Calculated properties

formula & space group & system & functional & result \\
\hline
LaPt2Au & P4/mmm & - & PET-OMAD-S (machine-learned potential) & formation enthalpy -0.65 eV atom⁻¹ \\
TaRhCu2 & I-4m2 & - & r²SCAN & ρλ perpendicular to the c-axis 21.20 10⁻¹⁶ Ω m²; ρ × λ parallel to the c axis 33.62 10⁻¹⁶ Ω m² \\
Hf2ZrTi3N6 & C2/m & - & r²SCAN & length of lattice vector a 5.411 Å; unit-cell edge length b 9.373 Å; lattice parameter c 5.361 Å; ρ_calc 8.767 g cm⁻³; ⟨dNN⟩ 2.170 Å; β (conventional cell) 109.7 ° \\
Ba2Ac2O4IBr & Amm2 & - & r²SCAN & average high-frequency dielectric constant 3.776; polarization-averaged long-wavelength refractive index 1.943 \\
BaLaAl2O6 & Fm-3m & - & HSE & electronic DOS in a window of about ±0.2 eV centered on the Fermi energy 0.691 states/eV per atom \\
AgAlSiTe4 & I-4 & - & GGA-PBEsol & atomic volume 29.5 Å³ per atom \\
Pt2P3N & P21 & -4.5% uniaxial strain along [010], other dimensions held & HSE & calculated direct band gap 1.429 eV \\
LiBiOSe & P4/nmm & -2.25% biaxial strain in the (001) plane & GGA-PBEsol & wavenumber of the lowest-lying optical phonon at the Brillouin zone centre (negative if imaginary) 63.61 cm^-1; average high-frequency dielectric constant 8.699; polarization-averaged long-wavelength refractive index 2.949; ne − no -0.303 \\